{"compound": "Cr₂CoIr", "space_group": "#139", "method": "r2SCAN", "imaginary part of the interband dielectric function at 0.5 eV": 96, "imaginary part of the interband dielectric function at 0.75 eV": 66, "imaginary part of the interband dielectric function at 1 eV": 58, "imaginary part of the interband dielectric function at 1.25 eV": 40, "imaginary part of the interband dielectric function at 1.5 eV": 31, "imaginary part of the interband dielectric function at 2 eV": 32}
{"compound": "C₁₄H₄₂CdN₄O₁₆", "space_group": "#5", "method": "r2SCAN+rVV10", "bulk modulus B [GPa]": 20}
{"compound": "MgRh₂Ge₂", "space_group": "#11", "method": "r2SCAN", "mean Mg Bader volume [Å3]": 6.0, "mean Rh Bader volume [Å3]": 20.9, "mean Ge Bader volume [Å3]": 16.4}
{"compound": "Ag3Zn7Al2", "space_group": "P2/m", "method": "r2SCAN", "absorption cross section per unit volume of a small sphere in water from 400 to 700 nm [μm²/μm³]": 7.5, "absorption cross section per unit volume of a small sphere in water from 700 to 1350 nm [μm²/μm³]": 2.1}
{"compound": "TlS₃Cl", "space_group": "#2", "method": "r2SCAN+rVV10", "ΔHf [eV atom⁻¹]": -0.43}
{"compound": "K₃ScBr₆", "space_group": "#14", "method": "r2SCAN+rVV10", "effective mass of electrons along the crystallographic b axis [m_e]": 9.6, "electron effective mass at 24° from [101] [m_e]": 11, "electron effective mass at 12° from [101̄] [m_e]": 16}
{"compound": "Zr₃Fe₈In", "space_group": "#160", "method": "r2SCAN", "zz component of the In electric-field-gradient tensor in its principal axis system [×10²¹ V/m²]": 0.58, "In-site field-gradient asymmetry parameter": 0.00, "In quadrupolar coupling magnitude [MHz]": 10.8, "maximum indium nuclear quadrupole resonance (NQR) frequency [MHz]": 1.80}
{"compound": "BaSnI₄", "space_group": "#12", "method": "r2SCAN+rVV10 shifted to the HSE06 gap", "RI (589 nm, ⊥ bc plane)": 2.30, "nc(589 nm)": 2.37, "index of refraction for b-polarized light (589 nm)": 2.41}
{"compound": "KCaH₃", "space_group": "#62", "method": "r2SCAN", "E_hull [meV/atom]": 34, "E_coh [eV atom⁻¹]": 2.47, "theoretical density [g/cm3]": 1.56}
{"compound": "YScIn2O6", "space_group": "R3", "method": "r2SCAN shifted to the HSE06 gap", "refractive index n (λ → ∞)": 1.98, "clamped-ion dielectric permittivity ε(∞)": 3.93, "refractive index n (λ = 589 nm)": 2.02, "long-wavelength birefringence": 0.047, "refractive-index anisotropy at 589 nm": 0.050, "Abbe number Vd": 34}
{"compound": "Ti₆AlSb₂", "space_group": "#189", "method": "r2SCAN", "DOS at the Fermi level (SOC included) [per eV per atom]": 0.35}
{"compound": "RuIrCuSi", "space_group": "#216", "method": "r2SCAN", "remark": "metallic, and in good metals electrons carry most of the heat", "K/μ": 2.39, "longitudinal acoustic velocity [km/s]": 5.83, "shear-wave speed cs [km/s]": 3.02, "average sound velocity [km/s]": 3.38, "Debye temperature (ΘD) [K]": 433, "κph,min [W m⁻¹ K⁻¹]": 1.2}